An O atom (bonded to 1 In, 1 Ga and 1 Zn at 1.81 to 2.15 Å) in low-density non-crystalline InGaZnO4 (mass density 5.53 g/cm³) (no defects, quench #7) was studied in LAK on r2SCAN geometries (remark: such values missed their lab check; a learned potential made the glass; the sign means little, as η is near 1), where its quadrupole coupling C_Q of ¹⁷O equals -4.13 MHz. SiH4 at the α-quartz SiO2(0001) surface, F density 9.7 per nm² (intact molecule, surface coverage 0.70 nm^-2) was studied in RPBE-D3//r2SCAN+rVV10 (remark: not checked against measurements), where its adsorption energy (negative if bound) equals -0.14 eV. Intact adsorbed SO2 on clean (0001) surface of ruthenium (coverage 0.99 × 10¹⁴ cm⁻²) was studied in r2SCAN on r2SCAN+rVV10 geometries, where its work function with the adsorbate equals 5.26 eV. Within optB88-vdW//r2SCAN+rVV10, bis(tert-butylimido)bis(dimethylamido)molybdenum adsorbed on a full inhibitor layer of butanethiol (bound by BuSH → C4H9S* + ½ H2; 5.9 per nm²), less one molecule per cell, on bare molybdenum(110) (1.54 nm² periodic slab model) (remark: not checked against measurements; its electronic state is in doubt) is found to have a molecular adsorption energy (negative if bound) of -1.03 eV. Within HSE06//r2SCAN+rVV10, the reaction OH(surface) + HF(g) → F(surface) + H2O(g) on hydroxylated monoclinic HfO2(001) surface bearing 7.6 bridging OH/nm², after 5.7 OH/nm² were substituted by F (in-plane supercell area: 1.05 nm2) (remark: not checked against measurements) is found to have a mean reaction energy (from zero up to this coverage) of -0.41 eV and a mean reaction energy (from 3.8 per nm² up to this coverage) of -0.30 eV. Si(100)-(2×1), with one H on each dimer atom, after adsorbing 2.5 HCl per nm² (1.18 nm² cell) was studied in r2SCAN+rVV10 (remark: a rebuilt layer, which a real surface needn't reach; this method missed its lab check on level shifts), where its highest occupied level of the slab (relative to vacuum) equals -5.62 eV and its lowest unoccupied level of the slab (relative to vacuum) equals -4.03 eV.